{"formula": "diamond cubic silicon", "case": "substitutional antimony adjacent to substitutional carbon, charge 0, spin 1/2, about C3v symmetry, nucleus: Si with 4 Si at 2.35 to 2.37 Å, 3.49 Å from the atom with the most spin, mean of 3 alike", "xc": "hybrid DFT (HSE06)", "remark": "the isotropic part lacks core polarization", "²⁹Si HFC A_xx (principal value of smallest magnitude) [MHz]": -11.2, "intermediate-magnitude principal value of the ²⁹Si hyperfine tensor [MHz]": -12.0, "²⁹Si principal hyperfine coupling constant of largest magnitude [MHz]": -14.1}
{"formula": "4H-silicon carbide", "case": "interstitial tungsten atom, 4H polytype, charge +1, spin 1/2, about C3v symmetry, nucleus: Si with 4 C at 1.88 to 1.89 Å, 3.67 Å from the atom with the most spin, mean of 3 alike", "xc": "hybrid DFT (HSE06)", "remark": "the isotropic part lacks core polarization", "²⁹Si HFC A_xx (principal value of smallest magnitude) [MHz]": -12.7, "intermediate-magnitude principal value of the ²⁹Si hyperfine tensor [MHz]": -12.9, "²⁹Si principal hyperfine coupling constant of largest magnitude [MHz]": -16.4}